Calculated properties

a (10-10)-oriented Sn₃Pd₂Y₃ surface [P-62m, No. 189] (6.5 Å thick layer) was studied in r2SCAN+SOC, where its vacuum work function equals 3.76 eV.
Within DFT-r2SCAN, a (101)-oriented Al₄CuTi₅ surface [P4/mmm, No. 123] (8.3 Å thick layer) is found to have a vacuum work function of 3.76 eV.
Within DFT-PBEsol, a (11-20) film of IrLaAs₂ (~10 Å thick, indexed on the ordered crystal's axes, outermost La replaced by Y) is found to have a vacuum work function of 4.17 eV.
A (001) film of Ca4Sn2N (about 7 Å thick (on the ordered crystal's own axes), with Sr for the outermost Ca) was studied in DFT-HSE06, where its vacuum work function equals 2.78 eV.
Within r2SCAN+SOC, a (110)-oriented InAg₄Sc₅ surface [P4/mmm, No. 123] (7.2 Å thick layer) is found to have a vacuum work function of 3.66 eV.
a (10-10)-oriented IrLaSb surface [P-62m, No. 189] (12.9 Å thick layer) was studied in DFT-PBEsol, where its vacuum work function equals 2.80 eV.
Within vdW-DF2, a (100) film of Ni₄Co₄Mn (ca. 11 Å thick, in the ordered crystal's own setting) is found to have a vacuum work function of 4.92 eV.
The (100) surface of BaZn2Sb2 [P4/nmm] (10.1 Å film) was studied in DFT (LDA), where its vacuum work function equals 3.86 eV.
a (110)-oriented ThSi2-type YSi₂ surface (11.1 Å thick layer) was studied in DFT-HSE06, where its vacuum work function equals 3.90 eV. Experiment gives YSi2 (phase not stated) a work function of 3.2 eV (thermionic emission).
a (100)-oriented PtRhGe₂ surface [Pmn2₁, No. 31] (9.1 Å thick layer) was studied in rev-vdW-DF2, where its vacuum work function equals 4.84 eV.
Within DFT-r2SCAN, a (100)-oriented Cu₂PtCo surface [I4/mmm, No. 139] (5.5 Å thick layer) is found to have a vacuum work function of 4.70 eV.
Within DFT-PBEsol, the (100) surface of SmRh2B2C [I4/mmm] (3.8 Å film) is found to have a vacuum work function of 3.95 eV.
a (110)-oriented NiRuSc₂ surface [Fm-3m, No. 225] (4.4 Å thick layer) was studied in DFT-r2SCAN, where its vacuum work function equals 3.69 eV.
A (110) film of Zn₂AuZr (thickness ≈ 9 Å, Ga substituted for the outermost Zn) was studied in DFT-HSE06, where its vacuum work function equals 4.26 eV.
Within DFT-r2SCAN, the (010) surface of AgCu3Au4Sn4 [C2/m] (6.5 Å film) (remark: doubtful: the k-mesh, or the interpolation on it, may be too coarse) is found to have a vacuum work function of 4.45 eV.
a (010)-oriented Sc₆SiSe₃S₂ surface [C2/m, No. 12] (11.2 Å thick layer) was studied in HSEsol, where its vacuum work function equals 2.85 eV.
Within DFT-HSE06, a (11-20)-oriented CuAg₆ surface [R-3, No. 148] (7.5 Å thick layer) (remark: doubtful) is found to have a vacuum work function of 3.90 eV.
The (11-20) surface of IrRh2Pt [R-3m] (8.1 Å film) was studied in DFT-PBEsol, where its vacuum work function equals 5.00 eV.
A (0001) film of MoV₄ (slab thickness ca. 9 Å, Miller indices {111} in the underlying cubic lattice, Ta substitution at the outermost V positions) was studied in DFT-HSE06, where its vacuum work function equals 3.24 eV.
A (100) film of RhRuTaGe (slab thickness of about 8 Å) was studied in rev-vdW-DF2, where its vacuum work function equals 4.78 eV.
a (110)-oriented Pd₈Rh surface [I4/mmm, No. 139] (17.4 Å thick layer) was studied in DFT-HSE06, where its vacuum work function equals 5.09 eV.
a (010)-oriented Sc₆Se₂S₃ surface [C2/m, No. 12] (16.4 Å thick layer) was studied in DFT-r2SCAN, where its vacuum work function equals 3.29 eV.
The (10-10) surface of Pt2AuCu [R-3m] (8.0 Å film) was studied in DFT-HSE06 (remark: doubtful), where its vacuum work function equals 5.29 eV.
Within DFT-PBEsol, a (11-20)-oriented AlCu₄Ni₂ surface [R3m, No. 160] (5.1 Å thick layer) is found to have a vacuum work function of 4.46 eV.
a (100)-oriented ZnRh₂Ir surface [I4/mmm, No. 139] (7.6 Å thick layer) was studied in optPBE-vdW, where its vacuum work function equals 5.20 eV.
Within DFT-PBEsol, a (100)-oriented Zn₃Ni₂Hf₂ surface [C2/m, No. 12] (8.2 Å thick layer) is found to have a vacuum work function of 3.90 eV.
a (010)-oriented AgCaSr surface [C2/m, No. 12] (8.7 Å thick layer) was studied in DFT-PBEsol, where its vacuum work function equals 2.86 eV.
Within HISS, a (101)-oriented ScY₄S₄ surface [I4/m, No. 87] (9.1 Å thick layer) is found to have a vacuum work function of 2.81 eV.
Within DFT-HSE06, a (100)-oriented GaInSSe surface [P2/m, No. 10] (18.9 Å thick layer) (remark: doubtful) is found to have a vacuum work function of 4.74 eV.
Within DFT-PBEsol, a (110) film of In₃Hf₅ (slab thickness ca. 11 Å, Miller indices {100} in the underlying cubic lattice, Mg substitution at the outermost In positions) is found to have a vacuum work function of 3.88 eV.
A (111) film of Mn₈N (thickness ≈ 8 Å, Fe substituted for the outermost Mn) was studied in DFT-r2SCAN (remark: doubtful), where its vacuum work function equals 5.06 eV.
a (11-20)-oriented Sn₂AgSb surface [R-3m, No. 166] (4.2 Å thick layer) was studied in DFT-HSE06, where its vacuum work function equals 4.50 eV.